DFT results

According to transition-state theory on rev-vdW-DF2//r²SCAN+rVV10, the reaction GeCl4(g) + H* → GeCl3* + HCl(g) (exchange with a surface group; the two bonds swap partners) at a surface Si atom on H-covered Si(001)-2×1 (2.36 nm² cell) (remark: not checked against measurements) has a common logarithm of the barrier-crossing frequency per free site, in s⁻¹, from the gas at 1 Torr and 400 °C of -6.1, a common logarithm of the barrier-crossing frequency per free site, in s⁻¹, from the gas at 1 Torr and 600 °C of -4.0, a common logarithm of the barrier-crossing frequency per free site, in s⁻¹, from the gas at 1 Torr and 800 °C of -2.6, a common logarithm of the barrier-crossing frequency per free site, in s⁻¹, from the gas at 1 Torr and 1000 °C of -1.6, a log10 of the surface reaction rate constant in s⁻¹, starting from the adsorbed state, at 400 °C of 2.9 and a log10 of the surface reaction rate constant in s⁻¹, starting from the adsorbed state, at 600 °C of 5.3.